First-principles data

Crystal & Functional & Remark & Result \\
\hline
N diffusion within the Σ5 symmetric tilt grain boundary with (210) boundary plane and [001] tilt axis in fcc Au & r2SCAN & this method missed its lab check & interstitial N Em ∥ [001] 0.52 eV \\
nitrogen diffusion along the Σ11 (113)[11̄0] symmetric tilt grain boundary in face-centered cubic copper & RPBE & the same calculation in r2SCAN missed its lab check & interstitial N Em ∥ [11̄0] 0.83 eV; interstitial N Em ∥ [332̄] 1.01 eV \\